Rb₂PdI₂Cl₄ (I4/mmm) / r2SCAN+rVV10 / electric field gradient Vzz at Rb 1.45 ×10²¹ V/m² / Rb quadrupolar asymmetry parameter ηQ 0.00 / absolute value of the nuclear quadrupole coupling constant of rubidium 4.69 MHz / highest ν_NQR(Rb) 2.34 MHz / electric field gradient Vzz at I 120 ×10²¹ V/m² / I quadrupolar asymmetry parameter ηQ 0.00
La₂NiRuB₂N₂ (P4̄m2) / r2SCAN / electric field gradient Vzz at La -2.68 ×10²¹ V/m² / La quadrupolar asymmetry parameter ηQ 0.58 / absolute value of the nuclear quadrupole coupling constant of lanthanum 13.4 MHz / highest ν_NQR(La) 2.76 MHz / electric field gradient Vzz at Ni 6.83 ×10²¹ V/m² / Ni quadrupolar asymmetry parameter ηQ 0.00